Simulation summary

## V2Ta4N3 [C2/m]
r2SCAN results
density: 12.96 g/cm³
mean distance to the nearest neighbour: 2.079 Å
lattice constant a: 5.104 Å
lattice constant b: 9.031 Å
lattice constant c: 4.834 Å
β of the conventional cell: 93.24 °

## PbMg2Se4 [I-42m]
r2SCAN results
remark: without LO-TO splitting
highest zone-center phonon: 281 cm-1

## ScNbCo4 [F-43m], +2% biaxial strain in the (110) plane, other dimensions held
PET-OMat-S (machine-learned potential) results
energy relative to the unstrained cell: 12.07 meV/atom
mean in-plane stress, positive in tension: 7.125 GPa

## CdGe3I8 [R-3m]
LDA results
electron effective mass: 0.30 m_e

## BaHSCl [P6_3mc]
r2SCAN results
lowest optical phonon at the zone centre (negative if imaginary): 44.76 cm⁻¹
mean electronic relative permittivity: 3.106
long-wavelength refractive index (mean over directions): 1.762
birefringence (extraordinary less ordinary index): -0.071

## SnCoLiNaO4 [P2/m]
PBEsol results
Poisson's ratio (Hill average): 0.289
longitudinal speed of sound in a polycrystal: 5.660 km/s
transverse speed of sound in a polycrystal: 3.081 km/s
elastic Debye temperature: 463.6 K

## Sn2TlKBr6 [R3]
r2SCAN results
remark: doubtful: it relaxed to a cell whose proportions differ from the given one's by over 8%
electron effective mass: 0.62 m_e

## BiGaMg [F-43m]
PET-OMat-S (machine-learned potential) results
bulk modulus: 39 GPa

## CdZnZrY [I4/mmm]
PET-MAD-S 1.6 (machine-learned potential) results
shear modulus (Hill average): 17.02 GPa
Young's modulus (Hill average): 47.44 GPa
highest zone-centre vibration of the computed cell: 178.6 cm⁻¹
energy of mixing from YZrZn2 and YZrCd2 in the P4/mmm structure: 35.65 meV/atom
Poisson's ratio (Hill average): 0.394
longitudinal speed of sound in a polycrystal: 3.800 km/s

## zincblende SnSi
r2SCAN0 results
theoretical band gap: 1.76 eV

## VS2 (vanadium(IV) sulfide) [R3m]
HSE06+D3(BJ) results
magnetic moment: 0.33 μB/atom

## Au2WNb [Pmmm], in the unit cell of NbWIr2
OFR2 results
density of states within about 0.2 eV of the Fermi level: 0.918 states/eV per atom
mean Fermi velocity: 3.819 10⁵ m/s

## Zr2SSe2Te [Cm], -1% uniaxial strain along [010]
rev-vdW-DF2 results
density of states within about 0.2 eV of the Fermi level: 0.138 states/eV per atom
energy relative to the unstrained cell: 0.827 meV/atom
uniaxial stress, positive in tension: -0.868 GPa

## PdFrSe2 [Cmcm]
HSE06 results
formation energy: -0.60 eV/atom

## Cu2TiSb [P4/mmm]
LDA results
density of states within about 0.2 eV of the Fermi level: 0.459 states/eV per atom
mean Fermi velocity: 4.485 10⁵ m/s

## Pb2In7 [P-31m]
vdW-DF-cx results
remark: doubtful
density of states within about 0.2 eV of the Fermi level: 0.462 states/eV per atom

## YLi2NaAs2 [P-3m1]
SCAN results
volume: 18.9 Å³/atom

## ZnPt2ScPr [F222]
PBEsol results
volume: 19.8 Å³/atom

## Ga3SbN3As [P3m1], in the unit cell of Ga3AlN3As
PBEsol results
density of states within about 0.2 eV of the Fermi level: 0.230 states/eV per atom

## InBi (indium monobismuthide) [P4/nmm], (001)-plane biaxial strain: +2.4%, cell clamped out of plane
PBEsol results
remark: without LO-TO splitting
highest zone-center phonon: 108 cm-1

## Ti3NbSb2P2 [P3m1], +1.5% uniaxial deformation along [0001]
WC results
density of states within about 0.2 eV of the Fermi level: 0.445 states/eV per atom

## Cu6AgIr [P4/mmm]
r2SCAN+SOC results
volume: 12.6 Å³/atom

## MnRb2I4 [I4/mmm]
r2SCAN+rVV10 results
theoretical band gap: 2.83 eV

## Ga2ZnSTeSe2 [P1]
PBEsol results
volume: 24.3 Å³/atom